Simulation summary

When an ordered monolayer of the thiol C2H6S (R-SH → RS* + ½ H2, R = ethyl) on bare Al(111) substrate (4.84 × 10¹⁴ molecules/cm², 1 per cell) is calculated with rev-vdW-DF2 (remark: this kind of calculation missed its lab check), the film thickness from the topmost atom of the uncoated substrate to the topmost atom of the monolayer, ignoring hydrogen is 4.3 Å. When an ordered monolayer of the phosphonic acid C11H26NO3P (R-PO(OH)2 → RPO3H* + H*, R = 11-aminoundecyl, H* on a surface anion) on bare (001)-oriented monoclinic HfO₂ surface (2.53 × 10¹⁴ molecules/cm², 2 per cell) is calculated with rev-vdW-DF2 (remark: this kind of calculation missed its lab check; protons moved, so the layer isn't quite the equation's product; includes a rearrangement of the surface), the film thickness from the topmost atom of the uncoated substrate to the topmost atom of the monolayer, ignoring hydrogen is 8.8 Å. We ran rev-vdW-DF2 on an ordered monolayer of the carboxylic acid C7H6O2 (R-COOH → RCOO* + ½ H2, R = phenyl) on bare ZrN(100) (4.77 molecules per nm², 2 per cell) (remark: this kind of calculation missed its lab check) and found that its film thickness from the topmost atom of the uncoated substrate to the topmost atom of the monolayer, ignoring hydrogen is 7.0 Å. When an ordered monolayer of the thiol C18H38S (R-SH → RS* + H*, R = octadecyl, H* on a surface anion) on bare MgO(100) surface (4.55 × 10¹⁴ molecules/cm², 2 per cell) is calculated with rev-vdW-DF2 (remark: this kind of calculation missed its lab check; protons moved, so the layer isn't quite the equation's product), the film thickness from the topmost atom of the uncoated substrate to the topmost atom of the monolayer, ignoring hydrogen is 20.4 Å. We ran rev-vdW-DF2 on an ordered monolayer of the amine C6H7N (R-NH2 → RNH2*, R = phenyl) on bare tetragonal SrTiO3(001), SrO-ended (4.95 × 10¹⁴ molecules/cm², 3 per cell) (remark: this kind of calculation missed its lab check; protons moved, so the layer isn't quite the equation's product) and found that its film thickness from the topmost atom of the uncoated substrate to the topmost atom of the monolayer, ignoring hydrogen is 5.9 Å. When an ordered monolayer of the amine C12H27N (R-NH2 → RNH2*, R = dodecyl) on bare CoSi2(111), ending in a Si-Co-Si trilayer (3.28 × 10¹⁴ molecules/cm², 2 per cell) is calculated with rev-vdW-DF2 (remark: this kind of calculation missed its lab check), the film thickness from the topmost atom of the uncoated substrate to the topmost atom of the monolayer, ignoring hydrogen is 10.7 Å. When an ordered monolayer of the phosphonic acid C11H23O3P (R-PO(OH)2 → RPO3H* + H*, R = undec-10-enyl, H* on a surface anion) on bare AlN(101̄0) surface (3.24 × 10¹⁴ molecules/cm², 1 per cell) is calculated with rev-vdW-DF2 (remark: this kind of calculation missed its lab check; protons moved, so the layer isn't quite the equation's product), the film thickness from the topmost atom of the uncoated substrate to the topmost atom of the monolayer, ignoring hydrogen is 11.0 Å. We ran rev-vdW-DF2 on an ordered monolayer of the silanetriol C4H12O3Si (O-H* + R-Si(OH)3 → O-Si(OH)2R* + H2O, R = butyl) on α-quartz SiO2(10-10) with 7.6 vicinal silanols per nm² (3.82 × 10¹⁴ molecules/cm², 1 per cell) (remark: this kind of calculation missed its lab check; the silanes aren't cross-linked) and found that its film thickness from the topmost atom of the uncoated substrate to the topmost atom of the monolayer, ignoring hydrogen is 5.4 Å. We ran rev-vdW-DF2 on an ordered monolayer of the thiol C12H10S (R-SH → RS* + H*, R = biphenyl-4-yl, H* on a surface anion) on bare GaN(10-10) (3.04 molecules per nm², 1 per cell) (remark: this kind of calculation missed its lab check) and found that its film thickness from the topmost atom of the uncoated substrate to the topmost atom of the monolayer, ignoring hydrogen is 7.6 Å. We ran rev-vdW-DF2 on an ordered monolayer of the alkyne C12H5F17 (Si-H* + R-C≡CH → Si-CH=CHR*, R = 1H,1H,2H,2H-perfluorodecyl) on H-terminated Si(110) (one H per surface Si atom) (3.19 × 10¹⁴ molecules/cm², 2 per cell) (remark: this kind of calculation missed its lab check) and found that its film thickness from the topmost atom of the uncoated substrate to the topmost atom of the monolayer, ignoring hydrogen is 14.5 Å. We ran rev-vdW-DF2 on an ordered monolayer of the thiol C4H10S (R-SH → RS* + ½ H2, R = butyl) on bare RuAl(110) surface (5.32 × 10¹⁴ molecules/cm², 2 per cell) (remark: this kind of calculation missed its lab check; r2SCAN+rVV10's magnetism here may be an artefact) and found that its film thickness from the topmost atom of the uncoated substrate to the topmost atom of the monolayer, ignoring hydrogen is 6.7 Å. When an ordered monolayer of the carboxylic acid C11H5F17O2 (R-COOH → RCOO* + ½ H2, R = 1H,1H,2H,2H-perfluorodecyl) on bare WC(0001), ending in W (2.73 × 10¹⁴ molecules/cm², 1 per cell) is calculated with rev-vdW-DF2 (remark: this kind of calculation missed its lab check; a carboxylate has bent over, and binds through its carbon too), the film thickness from the topmost atom of the uncoated substrate to the topmost atom of the monolayer, ignoring hydrogen is 11.0 Å. When an ordered monolayer of the thiol C11H25NS (R-SH → RS* + ½ H2, R = 11-aminoundecyl) on bare Ag(111) substrate (5.56 × 10¹⁴ molecules/cm², 2 per cell) is calculated with rev-vdW-DF2 (remark: this kind of calculation missed its lab check; without the metal adatoms that real thiolates bind), the film thickness from the topmost atom of the uncoated substrate to the topmost atom of the monolayer, ignoring hydrogen is 16.8 Å. We ran rev-vdW-DF2 on an ordered monolayer of the thiol C18H38S (R-SH → RS* + ½ H2, R = octadecyl) on bare Co(0001) (5.44 molecules per nm², 2 per cell) (remark: this kind of calculation missed its lab check) and found that its film thickness from the topmost atom of the uncoated substrate to the topmost atom of the monolayer, ignoring hydrogen is 23.5 Å.